DFT results

DD-r2SCAN predicts that a C interstitial in low quartz (SiO2) (in its lowest form at each charge) (remark: not checked against measurements) has a relaxation volume in charge state -2 with the Fermi level at the valence band maximum of 7.3 Å^3, a defect relaxation volume in charge state -2 at E_F = E_CBM of -34.0 Å^3, a slope of defect formation energy vs. (001) biaxial tensile strain, charge state -2, Fermi level at VBM of -71 meV/%, a strain derivative of the defect formation energy for uniaxial stress along [100] (tensile strain positive), charge state -2, E_F at the VBM, minimum over defect orientations of -73 meV/% and a max. dE_f/dε over orientations (uniaxial stress ∥ [100], tensile ε > 0, q = -2, E_F = E_VBM) of -1 meV/%.

hybrid DFT (HSE06) predicts that Mg on Hf's site next to a vacancy of O in HfO2 (Pca21) (in its lowest form at each charge) (remark: not checked against measurements) has a relaxation volume in charge state -1 with the Fermi level at the valence band maximum of 0.4 Å^3 and a defect relaxation volume in charge state -1 at E_F = E_CBM of -1.0 Å^3.

DD-r2SCAN gives a N self-interstitial neighboring a N self-interstitial in AlN (in its lowest form at each charge) (remark: not checked against measurements) a relaxation volume of the defect with charge 0 of 17.7 Å^3, a dE_f/dε for biaxial strain in the (001) plane, tension positive, q = 0 of -348 meV/%, a minimum ∂E_form/∂ε over orientations, uniaxial tension along [100] with lateral relaxation, charge state 0 of -175 meV/% and a strain derivative of the defect formation energy for uniaxial stress along [100] (tensile strain positive), charge state 0, maximum over defect orientations of -21 meV/%.

DFT (r2SCAN) predicts that P on Si's site in 4H-SiC (P63mc) (in its lowest form at each charge) (remark: not checked against measurements) has a relaxation volume in charge state +1 with the Fermi level at the valence band maximum of -2.4 Å^3, a defect relaxation volume in charge state +1 at E_F = E_CBM of -2.1 Å^3, a slope of defect formation energy vs. (001) biaxial tensile strain, charge state +1, Fermi level at VBM of 28 meV/% and a strain derivative of the defect formation energy under uniaxial tension along [100], charge state +1, Fermi level at the VBM of 11 meV/%.

r2SCAN (VASP) predicts that La substituting for Al at the (111) coherent twin boundary in Al (#225) has a ΔV_rel at a site remote from the fault plane of 27.1 Å^3.

hybrid DFT (HSE06) predicts that a substitutional In dopant in Si (in its lowest form at each charge) has a relaxation volume in charge state -1 with the Fermi level at the valence band maximum of 11.6 Å^3, a defect relaxation volume in charge state -1 at E_F = E_CBM of 14.5 Å^3, a slope of defect formation energy vs. (001) biaxial tensile strain, charge state -1, Fermi level at VBM of -89 meV/% and a strain derivative of the defect formation energy under uniaxial tension along [110], charge state -1, Fermi level at the VBM of -42 meV/%.

DFT (r2SCAN) predicts that Sc on Si's site in ScSi (Cmcm) has a ΔV_rel, 192-site supercell of 13.4 Å^3, a shortest defect–Si distance of 2.62 Å, a distance of the Sc defect atom from the centre of its site of 0.23 Å and a Bader net charge of the scandium atom forming the defect of 0.33 e.

DFT (r2SCAN) gives a substitutional Au dopant in C (#227) (in its lowest form at each charge) (remark: the spin is unsure) a relaxation volume in charge state +1 with the Fermi level at the valence band maximum of 15.3 Å^3, a defect relaxation volume in charge state +1 at E_F = E_CBM of 16.1 Å^3, a slope of defect formation energy vs. (001) biaxial tensile strain, charge state +1, Fermi level at VBM of -769 meV/%, a strain derivative of the defect formation energy for uniaxial stress along [110] (tensile strain positive), charge state +1, E_F at the VBM, minimum over defect orientations of -425 meV/% and a max. dE_f/dε over orientations (uniaxial stress ∥ [110], tensile ε > 0, q = +1, E_F = E_VBM) of -334 meV/%.